Simulation summary

Crystal	Symmetry	Case	Theory	Result
quartz (silica)	P3₂21	Cᵢ, charge -2, C1 symmetry, atom: the defect's C, with 1 O and 2 Si as neighbours	DFT-r2SCAN	highest local vibrational mode (LVM) frequency with only this atom allowed to move 1017 cm-1; middle principal Einstein frequency of the atom with the rest of the lattice held fixed 852 cm-1; Einstein-oscillator wavenumber ν̃_E for one atom vibrating along its axis of smallest force constant in an otherwise rigid lattice 377 cm-1
single Ir atom on freestanding pristine graphene	-	adsorption geometry, 72-atom sheet under periodic boundary conditions	r2SCAN+rVV10	adatom-side work function 4.18 eV